Calculated properties

crystal & symmetry & case & theory & result \\
\hline
trigonal In$_{21}$Ti$_{19}$N$_{40}$ & P3, no. 143 & spin polarization neglected & r2SCAN & mass density 6.20 g cm⁻³; cohesion energy 5.02 eV atom⁻¹; DOS(E$_F$) 0.17 per eV per atom \\
orthorhombic Ca$_2$WAl & Pmma, no. 51 & - & r2SCAN & cell volume per atom 29 Å3/atom \\